Calculations on Zn4CdSe3Te2 (space group Cm) with DFT-r2SCAN (remark: doubtful) yield a hole effective mass (harmonic mean over directions) of 0.282 m₀.
Calculations on C14H10 (space group P21) with r2SCAN+D3(BJ) yield a hole effective mass (harmonic mean over directions) of 2.073 m₀.
Calculations on C5H4N2O3Se2 (space group P-1) (using the C5H4N2O3S2 cell parameters) with r2SCAN+D3(BJ)-ATM yield a hole effective mass (harmonic mean over directions) of 2.068 m₀.
With DFT (LDA), we obtain for CHN5O3 (space group Cc) (uniaxial [001] strain of -2.4%) a hole effective mass (harmonic mean over directions) of 4.020 m₀.
Calculations on BP (space group P63/mmc) (+0.75% (0001) biaxial strain) with HLE17 yield a hole effective mass (harmonic mean over directions) of 0.544 m₀.
With DFT (LDA), we obtain for CS2 (space group Cmce) (under 1 GPa) a hole effective mass (harmonic mean over directions) of 0.812 m₀.
With DFT-PBEsol, we obtain for AlBaGeH (space group P3m1) (uniaxial [0001] strain of +1.5%) a hole effective mass (harmonic mean over directions) of 0.576 m₀, an elastic strain energy of 0.680 meV atom⁻¹ and a uniaxial stress (tension positive) of 0.809 GPa.
With BEEF-vdW, we obtain for MoInO4 (space group Cmmm) a hole effective mass (harmonic mean over directions) of 1.538 m₀ and a largest single-site spin moment (m_max) of 0.904 Bohr magnetons.
Calculations on ZrK2I4Br2 (space group I4/m) with DFT (LDA) yield a hole effective mass (harmonic mean over directions) of 0.538 m₀.
With SCAN, we obtain for brookite TiO2 (space group Pbca) a hole effective mass (harmonic mean over directions) of 1.507 m₀. Experiment gives TiO2 (anatase, I41/amd) a hole mass of 0.8 m_e.
With DFT-PBEsol, we obtain for MnCdTe2 (space group Cm) (+2% (001) biaxial strain) (remark: doubtful) a hole effective mass (harmonic mean over directions) of 0.369 m₀.
Calculations on CaNaAuGeS4 (space group C2) (-4.5% biaxial strain in the (010) plane, other dimensions held) with DFT-r2SCAN yield a hole effective mass (harmonic mean over directions) of 0.826 m₀ and an average in-plane stress (tensile positive) of -5.584 GPa.
With DFT-r2SCAN, we obtain for Al5P2Sb3 (space group Imm2) a hole effective mass (harmonic mean over directions) of 0.293 m₀.
With r2SCAN+rVV10, we obtain for C6H9BrN2Se2 (space group C2/c) (remark: doubtful) a hole effective mass (harmonic mean over directions) of 3.092 m₀.
With GLLB-SC, we obtain for Ba2PbTiO6 (space group Fm-3m) (remark: doubtful) a hole effective mass (harmonic mean over directions) of 1.507 m₀.
Calculations on TiPt2S3Se3 (space group R3) with r2SCAN+rVV10 yield a hole effective mass (harmonic mean over directions) of 1.151 m₀.
Calculations on YCa3NP2 (space group Immm) (uniaxial [001] strain of -1.5%) with DFT-r2SCAN yield a hole effective mass (harmonic mean over directions) of 0.304 m₀, an elastic strain energy of 2.300 meV atom⁻¹ and a uniaxial stress (tension positive) of -2.163 GPa.
With SCAN+rVV10, we obtain for AlGa4AsP4 (space group Imm2) a hole effective mass (harmonic mean over directions) of 0.240 m₀.
With BEEF-vdW, we obtain for Li2GeCl4 (space group I4/mmm) a hole effective mass (harmonic mean over directions) of 0.296 m₀.
Calculations on AlLiS2 (space group R-3m) with DFT-HSE06 (remark: doubtful) yield a hole effective mass (harmonic mean over directions) of 0.727 m₀.
Calculations on Mo2ZnMgO8 (space group P2) (sheared by +0.75% between the [010] and [001] axes) with DFT-r2SCAN (remark: doubtful) yield a hole effective mass (harmonic mean over directions) of 2.384 m₀.
Calculations on C6H2F4O2 (space group P21/c) (+2% (010) biaxial strain) with MS1 (remark: doubtful) yield a hole effective mass (harmonic mean over directions) of 8.208 m₀.
With DFT-PBEsol, we obtain for AuCdF5 (space group P-1) (-2.25% (001) biaxial strain) a hole effective mass (harmonic mean over directions) of 1.912 m₀, an elastic strain energy of 3.596 meV atom⁻¹ and an average in-plane stress (tensile positive) of -1.611 GPa.
Calculations on SrCu2O2 (space group I41/amd) (+2% biaxial strain in the (100) plane) with HLE16 yield a hole effective mass (harmonic mean over directions) of 1.403 m₀.